orthorhombic In3BSb2P2 (Cmm2, No. 35), under an applied pressure of 3 GPa by DFT (r2SCAN) (remark: doubtful) => near-Fermi-level density of states (DOS, window half-width ≈ 0.2 eV) 0.049 states/eV per atom
tetragonal Fe3Co (P4/mmm, No. 123) by DFT (PBE) => near-Fermi-level density of states (DOS, window half-width ≈ 0.2 eV) 0.508 states/eV per atom, average Fermi velocity 4.167 10⁵ m/s, spin polarization P close to the Fermi level -15.90 %, largest atomic spin magnetic moment 2.665 Bohr magnetons
ReMoO6 (P4/mmm), +0.8% biaxial strain in the (001) plane by DFT (PBEsol) => near-Fermi-level density of states (DOS, window half-width ≈ 0.2 eV) 0.162 states/eV per atom, mean in-plane normal stress in the tension-positive convention 5.069 GPa
monoclinic Hf2ZrSe4Te2 (C2/m, No. 12) by SCAN => near-Fermi-level density of states (DOS, window half-width ≈ 0.2 eV) 0.100 states/eV per atom
half-Heusler MgNiBi by DFT (r2SCAN) => near-Fermi-level density of states (DOS, window half-width ≈ 0.2 eV) 0.475 states/eV per atom, average Fermi velocity 6.911 10⁵ m/s
monoclinic TaSi3C4 (Pm, No. 6), under an applied pressure of 3 GPa by DFT (PBEsol) => near-Fermi-level density of states (DOS, window half-width ≈ 0.2 eV) 0.308 states/eV per atom
tetragonal Ni5Ge2Al3 (P4/mmm, No. 123) by DFT (PBE) => near-Fermi-level density of states (DOS, window half-width ≈ 0.2 eV) 0.427 states/eV per atom
hcp Ni by PW91 => near-Fermi-level density of states (DOS, window half-width ≈ 0.2 eV) 2.043 states/eV per atom, spin polarization P close to the Fermi level -83.92 %, largest atomic spin magnetic moment 0.657 Bohr magnetons [observed: Ni (fcc, Fm-3m): ordered moment 0.6 μB (for Ni, 0 K, neutron diffraction)]
Zr3Se4Te2, 2D sheet, keeping the Pt3Se4Te2 lattice by RPBE+SOC => near-Fermi-level density of states (DOS, window half-width ≈ 0.2 eV) 0.176 states/eV per atom
hexagonal CoTaSe2Te2 (P-6m2, No. 187) by DFT-LDA => near-Fermi-level density of states (DOS, window half-width ≈ 0.2 eV) 0.850 states/eV per atom
monoclinic Pt2Ni2SiGe3 (Pm, No. 6), uniaxial strain ε = +1% along [001] by DFT (PBEsol) => near-Fermi-level density of states (DOS, window half-width ≈ 0.2 eV) 0.372 states/eV per atom, energy relative to the unstrained structure 0.535 meV/atom, stress along the uniaxial loading direction (positive for tension) 1.283 GPa
rhombohedral TaNbFe4In2 (R-3m, No. 166), +2.4% biaxial strain parallel to (0001), zero out-of-plane strain by DFT (PBE) (remark: doubtful) => near-Fermi-level density of states (DOS, window half-width ≈ 0.2 eV) 0.226 states/eV per atom
EuAl2Si2 (P-3m1), +1.5% uniaxial strain along [0001] by WC (remark: doubtful) => near-Fermi-level density of states (DOS, window half-width ≈ 0.2 eV) 0.545 states/eV per atom, spin polarization P close to the Fermi level 73.08 %
hcp Re (P63/mmc) by DFT (PBE) => near-Fermi-level density of states (DOS, window half-width ≈ 0.2 eV) 0.862 states/eV per atom, average Fermi velocity 5.364 10⁵ m/s
orthorhombic In3GaS4 (Cmmm, No. 65) by DFT (PBE) => near-Fermi-level density of states (DOS, window half-width ≈ 0.2 eV) 0.345 states/eV per atom
monoclinic NbWS4 (Cm, No. 8) by optB88-vdW => near-Fermi-level density of states (DOS, window half-width ≈ 0.2 eV) 0.494 states/eV per atom